First-principles data

HSE06@PBE gives the (11-20) surface of Cd2SSe (space group P3m1) (6.3 Å film) an EA of 3.79 eV. DFT-PBEsol gives Ag substituting for Pt in FePtNi6 (space group Fm-3m) (1 in 4) an energy of substitution of 1.34 eV.